Simulation summary

r2SCAN run on BaZn [Pm-3m], (211) surface finished: E_vac − E_F = 2.26 eV